Computed values

r²SCAN+rVV10 gives hexafluorobutadiene adsorbed on Ge(100)-(2×1), with one H on each dimer atom (intact molecule, surface coverage 0.78 nm^-2) (remark: at best metastable, as a reacted form is lower in r2SCAN+rVV10) a surface distortion energy of 0.01 eV, an adsorbate deformation energy of 0.00 eV, an interaction energy between the distorted adsorbate and distorted surface of -0.36 eV and a nonlocal vdW term of the adsorption energy of -0.28 eV.

r²SCAN ΔSCF predicts that a zinc substitutional on silicon in 4H-silicon carbide (4H polytype, charge -2, on the Si site with 4 C at 1.89 to 1.90 Å, atom: C with 3 Si at 1.82 Å and 1 Zn at 2.03 Å, 2.0 Å from the defect) (remark: such values missed their lab check) has a C 1s core-level shift relative to the same site in the perfect crystal of -1.78 eV, a ΔE_B(C 1s) relative to the perfect-crystal C site average of -1.75 eV, a C 1s initial-state CLS vs. the equivalent site in defect-free bulk of -1.71 eV and a final-state contribution to the C 1s core-level shift relative to the same site in the perfect crystal of -0.07 eV.